First-principles data

Calculations on Os$_{Hf}$ in monoclinic HfO$_{2}$ in No. 14 (charge -2, atom: O with 3 Hf at 2.06 to 2.11 Å, 2.9 Å from the defect) with HSE06 ΔSCF on r²SCAN geometries (remark: such values missed their lab check) yield an O 1s XPS chemical shift vs. the equivalent site in the defect-free crystal of -1.18 eV and an O 1s core-level shift with respect to the site-averaged pristine bulk value of -0.92 eV.
With LAK ΔSCF on r²SCAN geometries, we obtain for an O atom (neighbours In at 2.05 Å (which has 5 O), In at 2.09 Å (6 O), In at 2.11 Å (6 O); 2.95 Å from the defect) at interstitial H (charge -1; as H on metal; nearest metals Zn at 1.7 Å, In at 1.9 Å, Zn at 2.9 Å, Zn at 3.4 Å and Ga at 3.5 Å) in amorphous In-Ga-Zn oxide (In:Ga:Zn = 2:1:3) (remark: not checked against measurements; a learned potential made the glass; usually not the lowest form at this charge; includes a lasting rearrangement of the glass; without the cell's charged background, about 0.2 eV higher per unit of positive charge) an O 1s BE shift vs. mean O BE of the defect-free film of -0.79 eV.
With PBEsol ΔSCF on r²SCAN+rVV10 geometries, we obtain for an O atom (bonded to H and C, and to La of the surface; donating an H bond to O) of intact adsorbed MeOH on hydroxylated (0001) surface of hexagonal La$_{2}$O$_{3}$ with 10.0 OH groups per nm² (0.83 nm⁻² coverage) (remark: its lab check passed, but had no case like this; one of several forms of this termination; the surface is metastable, as it has a lower form; the substrate's O line converged slowly; a bond of the surface opens; a little less sure, as it converged slowly) a XPS chemical shift of O 1s from the substrate component of 4.05 eV.
Calculations on an O atom (bonded to 2 Ga at 1.82 to 2.10 Å, 1 Zn at 2.01 Å and 1 In at 2.24 Å; 4.6 Å from the defect's centre; 4.6 Å into the amorphous InGa3Zn2O8 from the interface) at an O vacancy (charge +2; 6.5 Å into the amorphous InGa3Zn2O8 from the interface) in a stack of non-crystalline Al$_{2}$O$_{3}$ layer over a non-crystalline InGa$_{3}$Zn$_{2}$O$_{8}$ underlayer with PBEsol ΔSCF on HSE06 geometries (remark: atoms' shifts narrowly missed their lab check; one small model of the interface; includes a wider rearrangement of the stack; atoms move off their sites) yield an O 1s binding energy shift relative to the average inside the defect-free amorphous InGa$_{3}$Zn$_{2}$O$_{8}$ of 0.37 eV, an O 1s initial-state shift with respect to the average binding energy in the interior of the amorphous InGa$_{3}$Zn$_{2}$O$_{8}$ without the defect of 0.40 eV and a final-state term in ΔE$_{B}$(O 1s), taking the interior mean of the defect-free amorphous InGa$_{3}$Zn$_{2}$O$_{8}$ as zero of -0.03 eV.
Calculations on an O atom (neighbours Ga at 1.86 Å (which has 4 O), Zn at 2.07 Å (5 O), Zn at 2.09 Å (4 O), In at 2.25 Å (5 O)) in amorphous In-Ga-Zn oxide (In:Ga:Zn = 1:1:4) (defect-free, quenched sample 5) with r²SCAN ΔSCF (remark: not checked against measurements; a learned potential made the glass) yield an O 1s BE shift vs. mean O BE of the defect-free film of -0.09 eV.
Calculations on Sc on Ge's site in rutile GeO2 in P42/mnm (charge -1, atom: O with 2 Ge at 1.84 Å and 1 Sc at 2.03 Å, 2.0 Å from the defect) with r²SCAN ΔSCF (remark: such values missed their lab check) yield a change in oxygen 1s binding energy from its perfect-crystal value of -0.99 eV, an initial-state O 1s binding-energy shift with respect to the pristine crystal of -1.11 eV and a final-state term of the O 1s CLS (referenced to the defect-free bulk) of 0.12 eV.
Calculations on an O atom (neighbours Ga at 1.84 Å (which has 4 O), Zn at 1.91 Å (3 O), Zn at 1.99 Å (4 O); 3.03 Å from the defect) at an O vacancy (charge +2; the missing O was bonded to 1 Ga and 3 Zn; nearest metals Zn at 2.3 Å, Zn at 2.4 Å, Zn at 2.5 Å, Ga at 3.1 Å and Zn at 3.4 Å) in gallium zinc oxide (amorphous, 1 Ga per 5 Zn) with LAK ΔSCF on r²SCAN geometries (remark: not checked against measurements; a learned potential made the glass; includes a lasting rearrangement of the glass; without the cell's charged background, about 0.2 eV higher per unit of positive charge) yield an O 1s BE shift vs. mean O BE of the defect-free film of 0.50 eV.
With PBEsol ΔSCF on r²SCAN geometries, we obtain for Y on Al's site next to Y on Al's site in alpha-Al2O3 in R-3c (charge 0, atom: O with 2 Al at 1.81 to 1.94 Å and 2 Y at 2.06 to 2.22 Å, 2.1 Å from the defect) (remark: such values missed their lab check) a change in oxygen 1s binding energy from its perfect-crystal value of -0.71 eV.
Calculations on an O atom (of a hydroxyl; neighbours Ga at 1.90 Å (which has 4 O), Ga at 2.06 Å (5 O); H at 0.977 Å; 0.98 Å from the defect) at interstitial H (charge +1; as a hydroxyl; nearest metals Ga at 2.4 Å, Ga at 2.6 Å, Ga at 2.9 Å, Ga at 2.9 Å and In at 3.1 Å) in indium gallium oxide (amorphous, 1 In per 5 Ga) with r²SCAN ΔSCF (remark: a learned potential made the glass; includes a lasting rearrangement of the glass; without the cell's charged background, about 0.2 eV higher per unit of positive charge) yield an O 1s BE shift vs. mean O BE of the defect-free film of 1.45 eV.
With LAK ΔSCF on r²SCAN geometries, we obtain for an O atom (of a hydroxyl; neighbours Ga at 1.87 Å (which has 4 O), Ga at 1.91 Å (4 O); H at 1.009 Å; 1.01 Å from the defect) at interstitial H (charge +1; as a hydroxyl; nearest metals Ga at 2.4 Å, Ga at 2.5 Å, Ga at 2.5 Å, Zn at 3.0 Å and Ga at 3.1 Å) in gallium zinc oxide (amorphous, 5 Ga per 1 Zn) (remark: a learned potential made the glass; without the cell's charged background, about 0.2 eV higher per unit of positive charge) an O 1s BE shift vs. mean O BE of the defect-free film of 1.98 eV.
Calculations on an O atom (in Cl2HO3Si; bonded to 2 O) of the adsorbed product of the step O-SiHCl2* + O3 → O-SiCl2(OOOH)* (earlier: SiHCl3 binds at O-H and loses Cl as HCl) on α-cristobalite SiO$_{2}$ (101) with silanol number α$_{OH}$ = 4.9 nm⁻² (single silanols) (0.61 nm⁻² coverage) with r²SCAN ΔSCF on r²SCAN+rVV10 geometries (remark: not checked against measurements; the product may have lower forms; less sure, as electrons probably drifted into a level that the hole pulls down) yield a core-level O 1s binding-energy shift relative to O bonded to 2 O in gaseous O$_{3}$ of -6.17 eV and a screening contribution to the O 1s CLS vs. O bonded to 2 O in gas-phase O$_{3}$ of -1.97 eV.
With PBEsol ΔSCF on HSE06 geometries, we obtain for an O atom (bonded to 3 In at 2.07 to 2.15 Å; 2.4 Å from the defect's centre; 2.6 Å into the amorphous InGaZn4O7 from the interface) at an O vacancy (charge 0; 1.4 Å into the amorphous InGaZn4O7 from the interface) in a stack of non-crystalline Al$_{2}$O$_{3}$ layer over a non-crystalline InGaZn$_{4}$O$_{7}$ underlayer (remark: atoms' shifts narrowly missed their lab check; one small model of the interface) an O 1s core-level shift relative to the same atom in the defect-free structure of 0.13 eV, an O 1s ΔBE, initial-state part (with defect minus without, same atom) of 0.24 eV and a contribution of final-state screening to the oxygen 1s XPS shift compared with the same atom without the defect of -0.11 eV.
Calculations on an O atom (neighbours Ga at 1.88 Å (which has 4 O), Ga at 1.90 Å (4 O), Ga at 1.92 Å (5 O)) in gallium zinc oxide (amorphous, 2 Ga per 1 Zn) (melt-quench model no. 6, without defects) with HSE06 ΔSCF on r²SCAN geometries (remark: not checked against measurements; a learned potential made the glass) yield an O 1s BE shift vs. mean O BE of the defect-free film of 0.60 eV.
With LAK ΔSCF on r²SCAN geometries, we obtain for an O atom (neighbours Zn at 1.96 Å (which has 4 O), Zn at 2.02 Å (3 O), Zn at 2.09 Å (4 O), In at 2.23 Å (6 O); 2.58 Å from the defect) at interstitial H (charge -1; as H on metal; nearest metals Zn at 1.6 Å, Zn at 1.7 Å, Zn at 2.7 Å, In at 2.9 Å and Zn at 3.2 Å) in indium zinc oxide (amorphous, 1 In per 3 Zn) (remark: not checked against measurements; a learned potential made the glass; usually not the lowest form at this charge; includes a lasting rearrangement of the glass; without the cell's charged background, about 0.2 eV higher per unit of positive charge) an O 1s BE shift vs. mean O BE of the defect-free film of -0.34 eV.
With r²SCAN ΔSCF, we obtain for an O atom (of a hydroxyl; neighbours In at 2.22 Å (which has 6 O), In at 2.25 Å (6 O), In at 2.37 Å (6 O); H at 0.983 Å; 0.98 Å from the defect) at interstitial H (charge +1; as a hydroxyl; nearest metals In at 2.7 Å, In at 2.8 Å, Zn at 2.8 Å, In at 2.9 Å and In at 3.1 Å) in indium zinc oxide (amorphous, 2 In per 1 Zn) (remark: a learned potential made the glass; without the cell's charged background, about 0.2 eV higher per unit of positive charge) an O 1s BE shift vs. mean O BE of the defect-free film of 1.42 eV.
With r²SCAN ΔSCF, we obtain for an O atom (neighbours Zn at 1.91 Å (which has 4 O), Zn at 2.00 Å (4 O), Zn at 2.01 Å (4 O), In at 2.13 Å (4 O); 2.89 Å from the defect) at an O vacancy (charge 0; the missing O was bonded to 1 In and 2 Zn; nearest metals Zn at 1.4 Å, Zn at 1.7 Å, In at 1.9 Å, Zn at 3.4 Å and Zn at 3.5 Å) in indium zinc oxide (amorphous, 1 In per 1 Zn) (remark: not checked against measurements; a learned potential made the glass) an O 1s BE shift vs. mean O BE of the defect-free film of 0.09 eV.
With HSE06 ΔSCF on r²SCAN geometries, we obtain for an O atom (of a hydroxyl; neighbours Zn at 2.09 Å (which has 4 O), In at 2.19 Å (5 O), In at 2.28 Å (5 O); H at 1.016 Å; 1.02 Å from the defect) at interstitial H (charge -1; as a hydroxyl; nearest metals Zn at 2.5 Å, In at 2.7 Å, In at 2.9 Å, In at 2.9 Å and In at 3.1 Å) in indium zinc oxide (amorphous, 5 In per 1 Zn) (remark: a learned potential made the glass; it may ionize in a larger cell; metals trap two of the electrons, and in HSE06 such forms are almost never as stable as charge +1; includes a lasting rearrangement of the glass; without the cell's charged background, about 0.2 eV higher per unit of positive charge) an O 1s BE shift vs. mean O BE of the defect-free film of 0.90 eV.
Calculations on an O atom (bonded to 3 Hf at 2.05 to 2.19 Å; 5.4 Å from the defect's centre; 4.1 Å into the amorphous HfO2 from the interface) at an O vacancy with added 2 F (charge 0; 0.8 Å into the amorphous HfO2 from the interface) in a stack of non-crystalline HfO$_{2}$ layer over a non-crystalline InGaZnO$_{4}$ underlayer with HSE06 ΔSCF (remark: atoms' shifts narrowly missed their lab check; one small model of the interface; includes a wider rearrangement of the stack; atoms move off their sites) yield an O 1s binding energy shift relative to the average inside the defect-free amorphous HfO$_{2}$ of -0.53 eV.
Calculations on an O atom (bonded to 2 Ga at 1.88 to 1.89 Å, 1 Zn at 2.04 Å and 1 In at 2.21 Å; 2.6 Å from the defect's centre; 2.2 Å into the amorphous InGaZnO4 from the interface) at an O vacancy with added F (charge +1; 4.0 Å into the amorphous InGaZnO4 from the interface) in a stack of model 2 of an amorphous SiO$_{2}$ film on amorphous InGaZnO$_{4}$ with r²SCAN ΔSCF on HSE06 geometries (remark: atoms' shifts narrowly missed their lab check; one small model of the interface; includes a wider rearrangement of the stack; atoms move off their sites) yield an O 1s binding energy shift relative to the average inside the defect-free amorphous InGaZnO$_{4}$ of 1.02 eV.
Calculations on Pt on Mg's site in MgO in Fm-3m (charge -2, atom: O with 4 Mg at 1.90 to 2.13 Å and 1 Pt at 2.03 Å, 2.0 Å from the defect) with HSE06 ΔSCF on r²SCAN geometries (remark: such values missed their lab check) yield a change in oxygen 1s binding energy from its perfect-crystal value of -1.31 eV.
With HSE06 ΔSCF, we obtain for an O atom (bonded to 2 Hf at 1.90 to 1.99 Å with an angle of 116°; 3.6 Å from the defect's centre; 0.2 Å into the monoclinic HfO2 from the interface) at Y on Hf's site (charge -1; 0.9 Å into the monoclinic HfO2 from the interface) in a stack of monoclinic HfO$_{2}$(001) film on an amorphous SiO$_{2}$ substrate (remark: atoms' shifts narrowly missed their lab check; one small model of the interface) an O 1s core-level shift relative to the same atom in the defect-free structure of -0.54 eV.
Calculations on an O atom (bonded to 3 Al at 1.75 to 1.88 Å; 4.2 Å from the defect's centre; 5.3 Å into the amorphous Al2O3 from the other interface) at interstitial H (charge +1; 5.1 Å into the amorphous Al2O3 from the interface) in a stack of non-crystalline Al$_{2}$O$_{3}$ layer over a non-crystalline SiO$_{2}$ underlayer with HSE06 ΔSCF (remark: atoms' shifts narrowly missed their lab check; one small model of the interface; includes a wider rearrangement of the stack) yield an O 1s binding energy shift relative to the average inside the defect-free amorphous Al$_{2}$O$_{3}$ of 0.97 eV.
With LAK ΔSCF on r²SCAN geometries, we obtain for an O atom (of a hydroxyl; neighbours In at 2.10 Å (which has 6 O), In at 2.12 Å (6 O); H at 0.982 Å; 0.98 Å from the defect) at interstitial H (charge +1; as a hydroxyl; nearest metals In at 2.5 Å, In at 2.5 Å, In at 2.6 Å, In at 2.9 Å and Ga at 3.0 Å) in indium gallium oxide (amorphous, 2 In per 1 Ga) (remark: a learned potential made the glass; without the cell's charged background, about 0.2 eV higher per unit of positive charge) an O 1s BE shift vs. mean O BE of the defect-free film of 1.01 eV.
Calculations on an O atom (in a molecule with no bond to the surface; bonded to H and C; donating an H bond to O) of intact adsorbed EtCOOH on Si(100)-2×1 surface saturated with H–Si–Si–OH dimers, all oriented the same way within a row (0.85 nm⁻² coverage) with PBEsol ΔSCF on r²SCAN+rVV10 geometries (remark: not checked against measurements; the surface is metastable, as it has a lower form; at best metastable, as a reacted form is lower) yield a core-level O 1s binding-energy shift (relative to O bonded to H and C in gaseous EtCOOH) of -1.99 eV.
Calculations on an In$_{Ga}$-Hf$_{Ga}$ pair in beta-Ga$_{2}$O$_{3}$ (charge +1, on the Ga site with 6 O at 1.94 to 2.07 Å, atom: O with 2 Ga at 1.88 to 2.12 Å, 1 Hf at 2.15 Å and 1 In at 2.19 Å, 2.1 Å from the defect) with HSE06 ΔSCF on r²SCAN geometries (remark: such values missed their lab check) yield an O 1s XPS chemical shift vs. the equivalent site in the defect-free crystal of 0.44 eV and an O 1s core-level shift with respect to the site-averaged pristine bulk value of 0.55 eV.
Calculations on an O atom (bonded to 1 W at 1.94 Å and 2 Zr at 2.13 to 2.18 Å; 3.2 Å from the defect's centre; 2.0 Å into the orthorhombic Hf0.5Zr0.5O2 from the electrode's outer plane that the polarization points towards) at interstitial N (in the electrode's outer plane that the polarization points towards) in a stack of orthorhombic Hf$_{0.5}$Zr$_{0.5}$O$_{2}$ MIM structure (W(001) electrodes, O excess of 6.0 atoms/nm²) with LAK ΔSCF on r²SCAN geometries (remark: atoms' shifts narrowly missed their lab check; one small model of the interface; the stack has a lower, rebuilt form; atoms move off their sites; the shift's zero is unsure by a few tenths of an eV) yield an O 1s core-level binding energy shift, referenced to the mean line 3 to 5.5 Å from the metal in orthorhombic Hf$_{0.5}$Zr$_{0.5}$O$_{2}$ without the defect of 0.15 eV.
With PBEsol ΔSCF on r²SCAN+rVV10 geometries, we obtain for an O atom (in C6H17HfN2O; bonded to H and Hf, and to Zr of the surface) of the adsorbed product of the step O-Hf(NEtMe)3* + H2O → O-Hf(NEtMe)2(OH)* + HNEtMe (earlier: Hf(NEtMe)4 binds at O-H and loses NEtMe as HNEtMe) on hydroxylated monoclinic ZrO$_{2}$($\bar{1}$11) surface (4.5 bridging OH/nm²) (0.75 nm⁻² coverage) (remark: not checked against measurements; the product may have lower forms) a ΔBE(O 1s) vs. gas-phase H$_{2}$O (reference O bonded to 2 H) of -3.12 eV.
Calculations on an O atom (neighbours Ga at 1.82 Å (which has 4 O), Ga at 2.08 Å (4 O), In at 2.15 Å (6 O), In at 2.27 Å (6 O); 2.36 Å from the defect) at an O vacancy (charge 0; the missing O was bonded to 1 In and 2 Ga; nearest metals In at 1.5 Å, Ga at 1.8 Å, Ga at 2.5 Å, Ga at 3.0 Å and Ga at 3.6 Å) in indium gallium oxide (amorphous, 1 In per 1 Ga) with LAK ΔSCF on r²SCAN geometries (remark: not checked against measurements; a learned potential made the glass) yield an O 1s BE shift vs. mean O BE of the defect-free film of 0.37 eV.
Calculations on an O atom (neighbours Ga at 1.87 Å (which has 4 O), Ga at 1.94 Å (3 O), In at 2.21 Å (6 O); 3.27 Å from the defect) at an O vacancy (charge 0; the missing O was bonded to 2 In and 2 Ga; nearest metals Ga at 1.5 Å, Ga at 1.7 Å, In at 2.5 Å, In at 2.7 Å and In at 3.6 Å) in indium gallium oxide (amorphous, 3 In per 1 Ga) with HSE06 ΔSCF on r²SCAN geometries (remark: not checked against measurements; a learned potential made the glass) yield an O 1s BE shift vs. mean O BE of the defect-free film of 0.14 eV.
With r²SCAN ΔSCF on HSE06 geometries, we obtain for an O atom (bonded to 3 Al at 1.76 to 1.89 Å; 3.9 Å from the defect's centre; 4.3 Å into the amorphous Al2O3 from the interface at the C face (000-1) of 4H-SiC) at an O vacancy (charge 0; 2.1 Å into the amorphous Al2O3 from the interface at the C face (000-1) of 4H-SiC) in a stack of Al2O3 on 4H-SiC(0001) (remark: atoms' shifts narrowly missed their lab check; one small model of the interface) an O 1s binding energy shift relative to the average inside the defect-free amorphous Al$_{2}$O$_{3}$ of -0.71 eV.
With HSE06 ΔSCF on r²SCAN geometries, we obtain for an O atom (neighbours In at 2.16 Å (which has 5 O), In at 2.17 Å (5 O), In at 2.21 Å (5 O), In at 2.22 Å (6 O)) in amorphous In2O3 (defect-free, quenched sample 6) (remark: not checked against measurements; a learned potential made the glass) an O 1s BE shift vs. mean O BE of the defect-free film of 0.69 eV.
Calculations on an O atom (bonded to 3 Al at 1.75 to 1.82 Å; 2.6 Å from the defect's centre; 3.3 Å into the amorphous Al2O3 from the interface at the N face (000-1) of GaN) at interstitial H (charge -1; 3.2 Å into the amorphous Al2O3 from the interface at the N face (000-1) of GaN) in a stack of Al$_{2}$O$_{3}$/GaN(0001) with HSE06 ΔSCF (remark: atoms' shifts narrowly missed their lab check; one small model of the interface; the glass has partly ordered; includes a wider rearrangement of the stack) yield an O 1s binding energy shift relative to the average inside the defect-free amorphous Al$_{2}$O$_{3}$ of -0.99 eV.